formation of Al(CH₃)₂* and Cl* from Al(CH₃)₂Cl* on the Al/Ni-terminated NiAl(110) slab at an initial coverage of 22.4 Ni* per nm², surface cell area 0.94 nm² | rev-vdW-DF2 (remark: this method missed its lab check on clean surfaces' barriers; the surface itself rearranges; the layer rearranges into a higher form than its reference, and a lower one may exist) | E_TS − E(gas-phase reactant) -1.95 eV | coverage-induced shift of the transition-state energy from its clean-surface value, both relative to the gas phase -0.99 eV